compound & symmetry & case & theory & result \\
\hline
N$_4$Tb$_3$Th & Cmmm & - & r2SCAN & average volume per atom 15.6 Å³/atom \\
Ag$_2$S$_4$W & I$\bar{4}$2m & - & r²SCAN+rVV10 & bulk modulus 25 GPa \\
Cl$_2$CsHgNO$_3$ & P6$_3$/mmc & - & r²SCAN+rVV10 & formation energy per atom -1.03 eV per atom \\
NiSeSn & P2$_1$3 & - & r2SCAN & average volume per atom 18.6 Å³/atom \\
Pd13B2 & P-1 & (10-1) surface & RPBE & surface formation energy 1.25 J/m^2 \\
C$_3$Hf$_4$Pb & P6$_3$/mmc & - & r²SCAN+rVV10 & mass density 13.22 g/cm3; E$_{compound}$ − E$_{competing}$ phases 3 meV/atom; E$_{coh}$ 7.58 eV per atom; density of states at the Fermi level 0.25 per eV per atom \\
MnCoB & Fmmm & - & r2SCAN & bulk modulus 201 GPa \\
Ca$_2$Ir & Fm$\bar{3}$m & - & r2SCAN & average volume per atom 26.6 Å³/atom \\